Computed values

formula	system	functional	remark	result
H_i in amorphous InGaZnO4 generated with a cooling rate of 270 K/ps	mean of the samples	r²SCAN + transition-state theory	a learned potential made the glass; the activation energy is too high, to judge by measurements	log10 D (cm²/s) at 100 °C, q = +1 -18.3
hydrogen interstitial (H_i) in amorphous Ga-Zn oxide with Ga:Zn = 1:5	mean of the samples	HSE06 + transition-state theory with r²SCAN prefactors	a learned potential made the glass; the activation energy is too high, to judge by measurements	log10 D (cm²/s) at 100 °C, q = +1 -18.4
hydrogen interstitial (H_i) in amorphous In-W oxide with In:W = 14:1	156-atom supercell, sample 5	DD-PBE0 + transition-state theory with r²SCAN prefactors	a learned potential made the glass; the activation energy is too high, to judge by measurements on In-Ga-Zn oxides	log10 D (cm²/s) at 100 °C, q = +1 -19.8; log10 D (cm²/s) at 200 °C, q = +1 -15.8; log10 D (cm²/s) at 300 °C, q = +1 -13.2; log10 D (cm²/s) at 400 °C, q = +1 -11.3
O-site vacancy in 1:1 In:Ga amorphous oxide (cation atomic ratio)	180-atom supercell, sample 1	HSE06 (relaxed in HSE06) + transition-state theory with r²SCAN prefactors	a learned potential made the glass; not checked against measurements	log10 D (cm²/s) at 100 °C, q = +2 -21.0; log10 D (cm²/s) at 200 °C, q = +2 -16.9